{"compound": "Na2NiZnO4", "space_group": "P2/m", "system": "+1.2% uniaxial strain along [100]", "method": "DFT (r2SCAN)", "lowest Γ-point phonon frequency excluding acoustic modes (imaginary reported as negative) [cm-1]": 128.6}